| Crystal | Symmetry | System | Method | Remark | Result | measured |
|---|---|---|---|---|---|---|
| rhombohedral Cs2Tl2I3Cl3 | R3m | -1% biaxial strain parallel to (0001) | PBEsol | - | hole mass (harmonic mean over directions) 0.648 m_e; energy relative to the unstrained cell 0.666 meV/atom; mean in-plane stress, positive in tension -0.226 GPa | - |
| γ-germanium nitride | Fd-3m | - | PBE | doubtful | hole mass (harmonic mean over directions) 0.777 m_e | - |
| MgHfO3 | R3m | - | vdW-DF-cx | - | hole mass (harmonic mean over directions) 1.701 m_e | - |
| orthorhombic Li2AgAlN2 | Pmn2_1 | - | PBE | - | hole mass (harmonic mean over directions) 1.761 m_e | - |
| tetragonal YSi2NbO8 | I-4 | -0.75% biaxial strain parallel to (100) | PBE | - | hole mass (harmonic mean over directions) 1.429 m_e | - |
| orthorhombic Y2PF3 | Cmmm | at 4 GPa | r2SCAN | - | hole mass (harmonic mean over directions) 2.123 m_e | - |
| trigonal MgZn2N2 | P-3m1 | - | r2SCAN | - | hole mass (harmonic mean over directions) 0.276 m_e | - |
| InGaP2 | Cm | at 0.5 GPa | r2SCAN | - | hole mass (harmonic mean over directions) 0.212 m_e | - |
| hexagonal silica (SiO2) | P6_222 | - | TPSS | doubtful | hole mass (harmonic mean over directions) 2.667 m_e | - |
| tetragonal Th2N2Te | I4/mmm | - | LDA | - | hole mass (harmonic mean over directions) 0.336 m_e | - |
| cubic Mg3Y2As4 | P-43m | +1.5% biaxial strain parallel to (001) | mBJ | - | hole mass (harmonic mean over directions) 0.607 m_e | - |
| rhombohedral BaPbOS | R3m | uniaxially strained by -2% along [0001] | RPBE | doubtful | hole mass (harmonic mean over directions) 0.836 m_e | - |
| tetragonal KLaTi2O6 | P4/mmm | +3.6% [100]/[001] shear strain | TPSS | doubtful | hole mass (harmonic mean over directions) 1.351 m_e | - |
| MgHfTa2O8 | P2 | - | PBEsol | - | hole mass (harmonic mean over directions) 2.245 m_e; shear modulus (Hill average) 74.99 GPa; Young's modulus (Hill average) 196.4 GPa; Poisson's ratio (Hill average) 0.310; longitudinal speed of sound in a polycrystal 5.715 km/s | - |
| trigonal ScAlBN3 | P3m1 | - | r2SCAN | doubtful | hole mass (harmonic mean over directions) 0.692 m_e | - |
| BeZn3S4 | P3m1 | -1% biaxial strain in the (11-20) plane | r2SCAN | - | hole mass (harmonic mean over directions) 0.569 m_e; energy relative to the unstrained cell 1.929 meV/atom; mean in-plane stress, positive in tension -1.591 GPa | - |
| NaSbBr4 | - | sheet | AM05 | doubtful | hole mass (harmonic mean over directions) 2.259 m_e | - |
| orthorhombic LaYAl2O6 | Imm2 | +3.6% [001]/[100] shear strain | PBEsol | doubtful | hole mass (harmonic mean over directions) 1.599 m_e | - |
| beta-Pb3P2O8 | R-3m | +3% (11-20) biaxial strain, out-of-plane dimension fixed | LDA | doubtful | hole mass (harmonic mean over directions) 1.648 m_e | - |
| tetragonal KGe2Br5 | I4/mcm | - | PBE | - | hole mass (harmonic mean over directions) 2.146 m_e | - |
| ZnSiN2 | R3m | - | LDA | - | hole mass (harmonic mean over directions) 0.638 m_e | - |
| orthorhombic ordered MoS0.5Se1.5 | Pmn2_1 | -0.8% biaxial strain parallel to (001) | optB88-vdW | - | hole mass (harmonic mean over directions) 0.931 m_e | - |
| trigonal AgCuBr2 | P3m1 | +1.5% biaxial strain parallel to (0001) | PBE | - | hole mass (harmonic mean over directions) 0.547 m_e; energy relative to the unstrained cell 1.409 meV/atom; mean in-plane stress, positive in tension 0.580 GPa | - |
| cubic ordered In0.25Al0.75As | P-43m | uniaxially strained by +0.75% along [001] | PBE | - | hole mass (harmonic mean over directions) 0.188 m_e; energy relative to the unstrained cell 0.269 meV/atom; uniaxial stress, positive in tension 0.484 GPa | - |
| rhombohedral Bi2FeAlO6 | R3 | +1% biaxial strain parallel to (0001) | vdW-DF-cx | not the ground state; doubtful | hole mass (harmonic mean over directions) 4.051 m_e | - |
| spinel nickel germanate | - | -0.75% biaxial strain parallel to (001) | mBJ | - | hole mass (harmonic mean over directions) 1.892 m_e; largest spin moment on one atom 1.777 μB | unstrained Ni2GeO4 (spinel, Fd-3m): ordered moment = 2.2 μB (for Ni, neutron diffraction) |
| SnSSe | C2/m | -1% uniaxial strain along [010] | PBE+D3(BJ) | doubtful | hole mass (harmonic mean over directions) 0.387 m_e | - |
| tetragonal BaSrHf2O6 | P4/mmm | - | GLLB-SC | doubtful | hole mass (harmonic mean over directions) 1.504 m_e | - |
| demicheleite-(Br) (BiSBr) | Pnma | +3.6% uniaxial strain along [010], other dimensions held | PBE+D3(BJ) | doubtful | hole mass (harmonic mean over directions) 1.488 m_e | - |
| tetragonal Ba3ZrHf2O9 | P4/mmm | +0.5% biaxial strain parallel to (001) | PBE | doubtful | hole mass (harmonic mean over directions) 1.197 m_e | - |
| Sc5AlN6 | P31m | - | PBEsol | - | hole mass (harmonic mean over directions) 0.361 m_e; shear modulus (Hill average) 70.04 GPa; Young's modulus (Hill average) 184.9 GPa; elastic constant C11 240.3 GPa; elastic constant C12 178.2 GPa | - |
| Mg2SnSiN4 | I-4 | - | TPSS | - | hole mass (harmonic mean over directions) 1.066 m_e | - |